DFT results

1. gas-phase reaction Si(OSiMe3)4 → Si(OSiMe3)3 + OSiMe3: a collision-limit estimate on ωB97M(2)//PBE0-D3(BJ) (remark: not checked against measurements) log10 of the upper-bound first-order rate constant (s⁻¹) in the high-pressure limit at 200 °C -47.2, log10 of the upper-bound first-order rate constant (s⁻¹) in the high-pressure limit at 300 °C -35.4, log10 of the upper-bound first-order rate constant (s⁻¹) in the high-pressure limit at 400 °C -27.1
2. α-cristobalite SiO2(101) with 4.9 single silanols per nm², etch step (*O)3Si(OH) + HCl(g) + H2O(g) → (*O)3SiCl + H2O(g) + H2O(g) (HCl replacing OH, with H2O as the proton's relay), 1.63 nm² cell: ωB97M-V//r2SCAN+rVV10 with a CCSD(T) cluster correction (remark: not checked against measurements) joint adsorption energy of both molecules prior to reaction, with negative values for bound states -0.95 eV, E<sub>rxn</sub>, isolated reactants to isolated products 0.23 eV, ΔE from separated reactants to adsorbed products, prior to desorption -0.24 eV, desorption energy (E<sub>des</sub>) of both product molecules 0.46 eV
3. a-HfO<sub>2</sub> with an OH site density of 6.7 sites/nm², reaction [I]* + HfCp(NMe2)3 → NMe2* + [I]Hf(C5H5)(NMe2)2 (HfCp(NMe2)3 = (cyclopentadienyl)tris(dimethylamido)hafnium) at a full inhibitor layer of iodoethane (bound by EtI → C2H5* + I*; 1.7 per nm²), 1.19 nm² cell, gas at 10 Pa: transition-state theory on HSE06-D3(BJ)//r2SCAN+rVV10 (remark: not checked against measurements; from a constrained structure, not a true saddle; one patch of a glass that a learned potential made; with estimated vibrations) log k (base 10, k in s⁻¹) for the surface reaction from the adsorbed state at 250 °C -3.9
4. the aqueous conversion of [Ti(HCO3)(OH)3(H2O)2] (distorted octahedral, singlet, ligand bound by 1 O, protonated at O) to [Ti(CO3)(OH)2(H2O)2] (octahedral, singlet, ligand bound by 2 O), balanced by liquid water; ligand, in any protonation state: carbonate: PBE0-D3(BJ)/SMD//B3LYP-D4 with no outer waters (remark: not checked against measurements) ΔG°(25 °C) -4.3 kJ mol⁻¹
5. β-silicon nitride, Pt<sub>Si</sub>, net spin 0 μB at charge 0 and 1 μB at charge -1: HSE06 configuration-coordinate difference ΔQ between the q = 0 and q = -1 equilibrium geometries 3.26 amu^½ Å, maximum ionic displacement between the 0 and -1 charge states 0.29 Å
6. gaseous trimethylborane (BMe3), C atom (bonded to 3 H and B; one of 3 alike), isolated molecule: r2SCAN+rVV10 smallest bond length d(C–H) 1.09 Å, longest C–H bond 1.10 Å, r(C-B) 1.57 Å
7. hydroxylated wurtzite ZnO(0001), with 5.6 bridging OH per nm², Cl atom (in ClMoO2; bonded to Mo, and to Zn of the surface) of the adsorbed product of the step O-H* + MoO2Cl2 → O-MoO2Cl* + HCl, coverage 0.92 per nm²: HSE06 ΔSCF on r2SCAN+rVV10 geometries (remark: not checked against measurements; the slab has an unscreened polarization field; the product may have lower forms) E<sub>B</sub>(Cl 2p3/2) − E<sub>B</sub>(Cl 2p3/2, Cl bonded to Mo in MoO<sub>2</sub>Cl<sub>2</sub> gas) -4.83 eV
8. six-coordinate site of α-AlF<sub>3</sub>(01-12), ligand transfer F* + SiCl4 → Cl* + SiFCl3, which hands Cl to a top Al atom (originally bonded to 6 F; already with 2 Cl in place of as many F), 1.92 nm² cell: rev-vdW-DF2//r2SCAN+rVV10 (remark: r2SCAN+rVV10 missed its lab check on barriers; the products lie above the transition state; the saddle covers only part of the step) activation barrier relative to the adsorbed state 0.77 eV, ΔE<sub>TS</sub> (relative to the separated reactants) 0.27 eV
9. hydroxylated bixbyite In<sub>2</sub>O<sub>3</sub>(111) with 3.4 bridging OH/nm², reaction O-H* + Hf(NMe2)4 → O-Hf(NMe2)3* + HNMe2 (first ligand exchange), 1.78 nm² cell: r2SCAN+rVV10 (remark: not checked against measurements) reactant adsorption energy (negative if bound) -2.23 eV, energy of reaction between isolated reactants and isolated products -1.89 eV, reaction energy for the lowest-energy site found, between separated reactants and separated products -2.00 eV, energy of the adsorbed products relative to the separated reactants, before desorption -2.21 eV, desorption energy of the gas-phase product 0.32 eV
10. (Y, Cl) co-doped rutile TiO<sub>2</sub> with 2 Y replacing Ti and 2 Cl replacing O in 8 formula units, lowest arrangement found, stress-free, space group Imma, the ideal rutile cell's axes a ≤ b, single domain at 0 K and fixed strain: LDA (remark: the same calculation in r2SCAN+rVV10 missed its lab check; undoped rutile TiO2 comes out much too soft) b-axis relative permittivity between −1 and +1 MV/cm 54.3, P<sub>ind</sub> along b at 1 MV/cm 4.72 μC cm⁻², volumetric capacitive energy density at 1 MV cm⁻¹ along b 2.34 J/cm³
11. bare Si(100), with buckled dimers (p(2×2)), band of the antisymmetric deformation of CH3 bonded to Si (mixed with the umbrella of CH3 bonded to N; 6 modes per cell) at the reacting site after the step SiMe3(NMe2) → SiMe3* + NMe2*, 1.2 nm² cell: PBEsol (remark: the product may have lower forms) intensity-weighted centroid of the harmonic frequencies 1367 cm-1
12. gas-phase reaction ReI6 → ReI5 + I: PBE0-D3(BJ) (remark: a species has a lower, rearranged form) Re-L bond length in the reactant (L = leaving ligand, bound through I) 2.893 Å, total bond order to the leaving ligand (Wiberg-Mayer analysis) 0.57, inverse compliance constant of the breaking bond 21 N/m, atoms-in-molecules (AIM) charge on the leaving ligand in the reactant -0.16 e, electronic dissociation energy with fragments kept at their geometries in the reactant 96 kJ mol⁻¹
13. CO* on the Ni-terminated δ-Ni<sub>2</sub>Si(100) surface (axes b < a < c): RPBE//rev-vdW-DF2 (remark: the same calculation in rev-vdW-DF2 missed its lab check on binding energies) harmonic-oscillator adsorption free energy at 10 Pa, 200 °C -0.37 eV, harmonic-oscillator adsorption free energy at 10 Pa, 300 °C -0.15 eV, harmonic-oscillator adsorption free energy at 10 Pa, 400 °C 0.08 eV
14. N at the asymmetric 70° grain boundary (10 -6 -4 1)/(8 -6 -2 -9) in hcp Ru, lowest arrangement found, 1.99 solute atoms per nm²: PBEsol + Landauer transport (remark: the same calculation in r2SCAN missed its lab check on pure metals' clean boundaries; a lower structure may exist) added area-specific resistance vs. the undoped boundary 0.009 fΩ m², RA 0.772 fΩ m², mean probability of electron backscattering into the (10 -6 -4 1) grain for incidence from that grain 51.9 %, mean probability of electron backscattering into the (8 -6 -2 -9) grain for incidence from that grain 57.7 %, Landauer conductance per unit area 0.7100 ×10¹⁵ S/m²
15. H-elimination step cyclo[CH<sub>2</sub>CHCHCHCH<sub>2</sub>CHCHCH]* → cyclo[CCHCH<sub>2</sub>CHCHCHCH<sub>2</sub>CH]* + H* on an Rh(111) slab: rev-vdW-DF2 (remark: this method missed its lab check) E<sub>a</sub> from the adsorbed reactant 0.55 eV
16. baddeleyite (zirconium dioxide), S<sub>O</sub>, in its lowest form at each charge: HSEsol (remark: not checked against measurements) relaxation volume in charge state 0 0.8 Å³, dE_f/dε for biaxial strain in the (001) plane, tension positive, q = 0 -263 meV/%, dE_f/dε (uniaxial stress ∥ [100], tensile ε > 0, q = 0) 10 meV/%